Simulation summary

In the lab, FeCO3 (R-3c) shows an ordered moment of 5 μB (calcite type, for Fe, neutron diffraction). Within DFT (PBEsol), siderite (FeCO3) [R-3c] is found to have a density of states within about 0.2 eV of the Fermi energy of 0.890 states/eV per atom, a spin polarization ratio near the Fermi energy of -100 % and a largest atomic spin magnetic moment of 3.374 Bohr magnetons.
NbSnTe4 [P3m1] was studied in DFT-LDA, where its density of states within about 0.2 eV of the Fermi energy equals 0.882 states/eV per atom.
Mn2AsP2 [P6_3/mmc] (+1.5% (11-20) biaxial strain) was studied in optB88-vdW, where its density of states within about 0.2 eV of the Fermi energy equals 0.724 states/eV per atom.
Pt3Al [Pm-3m] was studied in DFT-LDA, where its density of states within about 0.2 eV of the Fermi energy equals 0.656 states/eV per atom and its ⟨v_F⟩ equals 3.873 10⁵ m/s.
Within DFT (PBE), β-NbRu is found to have a density of states within about 0.2 eV of the Fermi energy of 1.594 states/eV per atom and a ⟨v_F⟩ of 3.079 10⁵ m/s.
Within DFT (r2SCAN), ordered Sn0.25Si0.25Ge0.5 [Pmm2] (remark: doubtful: the k-mesh, or the interpolation on it, may be too coarse) is found to have a density of states within about 0.2 eV of the Fermi energy of 0.339 states/eV per atom.
Within DFT (PBE), ordered Ta0.5Nb0.5P [P-6m2] (at 8 gigapascals) is found to have a density of states within about 0.2 eV of the Fermi energy of 0.170 states/eV per atom and a ⟨v_F⟩ of 3.751 10⁵ m/s.
Pd2AuNiGe2 [P-6m2] was studied in DFT-LDA, where its density of states within about 0.2 eV of the Fermi energy equals 0.541 states/eV per atom.
PdNi3Si2 [P-3m1] (at 4.5 gigapascals) was studied in DFT (PBEsol), where its density of states within about 0.2 eV of the Fermi energy equals 0.541 states/eV per atom.
Within DFT (r2SCAN), ZrMoN2 [P-6m2] (+0.5% (0001) biaxial strain) is found to have a density of states within about 0.2 eV of the Fermi energy of 0.379 states/eV per atom, a ⟨v_F⟩ of 4.584 10⁵ m/s, an energy relative to the unstrained structure of 1.079 meV/atom and a mean in-plane stress σ_∥ (positive = tensile) of 2.760 GPa.
Within DFT (PBE), TiTaCo6 [P4/mmm] (+4.5% (100) biaxial strain) is found to have a density of states within about 0.2 eV of the Fermi energy of 1.058 states/eV per atom, a spin polarization ratio near the Fermi energy of -76.13 %, a largest atomic spin magnetic moment of 1.208 Bohr magnetons, an energy relative to the unstrained structure of 30.23 meV/atom and a mean in-plane stress σ_∥ (positive = tensile) of 8.414 GPa.
γ-titanium monoaluminide was studied in rSCAN, where its density of states within about 0.2 eV of the Fermi energy equals 0.806 states/eV per atom and its ⟨v_F⟩ equals 4.029 10⁵ m/s.
Ti3Nb2N5 [Immm] (-1% biaxial strain in the (001) plane) was studied in DFT (r2SCAN), where its density of states within about 0.2 eV of the Fermi energy equals 0.430 states/eV per atom and its mean in-plane stress σ_∥ (positive = tensile) equals -5.338 GPa.
BaIr2P2 [I4/mmm] was studied in DFT (PBEsol), where its density of states within about 0.2 eV of the Fermi energy equals 0.511 states/eV per atom, its directionally averaged bare plasma frequency equals 4.326 eV, its in-plane Drude plasma frequency equals 4.290 eV, its c-axis Drude plasma frequency equals 4.397 eV, its mean ρ_0 × λ over crystal directions equals 14.49 10⁻¹⁶ Ω m² and its ρλ perpendicular to the c-axis equals 14.84 10⁻¹⁶ Ω m².
rock salt zirconium(IV) carbide was studied in optB86b-vdW, where its density of states within about 0.2 eV of the Fermi energy equals 0.152 states/eV per atom and its ⟨v_F⟩ equals 5.566 10⁵ m/s.
WReO6 [P4/mmm] (+3% (110) biaxial strain) was studied in WC, where its density of states within about 0.2 eV of the Fermi energy equals 0.173 states/eV per atom, its energy relative to the unstrained structure equals 32.90 meV/atom and its mean in-plane stress σ_∥ (positive = tensile) equals 12.27 GPa.
Within WC, TiTaSi2 [Pmm2] is found to have a density of states within about 0.2 eV of the Fermi energy of 0.569 states/eV per atom.
Within DFT-LDA, Co4MgPb [P-6m2] (at 10 gigapascals) is found to have a density of states within about 0.2 eV of the Fermi energy of 1.699 states/eV per atom, a spin polarization ratio near the Fermi energy of -61.45 % and a largest atomic spin magnetic moment of 1.245 Bohr magnetons.
CSi3 [Fmm2] was studied in DFT (PBE), where its density of states within about 0.2 eV of the Fermi energy equals 0.121 states/eV per atom.
Within PBE+D3, AgCuS2 [P21/c] (+2.4% biaxial strain in the (001) plane, other dimensions held) is found to have a density of states within about 0.2 eV of the Fermi energy of 0.408 states/eV per atom.
Cu2Al3 [P-3m1] was studied in DFT (PBEsol), where its density of states within about 0.2 eV of the Fermi energy equals 0.252 states/eV per atom.
Mo3CrN4 [P2/m] was studied in DFT (PBE), where its density of states within about 0.2 eV of the Fermi energy equals 0.546 states/eV per atom, its spin polarization ratio near the Fermi energy equals -1.94 % and its largest atomic spin magnetic moment equals 0.212 Bohr magnetons.
WCrSi4 [Cmmm] (+1.6% (001) biaxial strain) was studied in WC, where its density of states within about 0.2 eV of the Fermi energy equals 0.115 states/eV per atom.
ordered PbSi0.5Ge1.5 [Cm] (under uniaxial strain of +3.6% in the [001] direction, other dimensions fixed) was studied in DFT-LDA, where its density of states within about 0.2 eV of the Fermi energy equals 0.082 states/eV per atom, its energy relative to the unstrained structure equals 9.243 meV/atom and its uniaxial normal stress (compression negative) equals 3.039 GPa.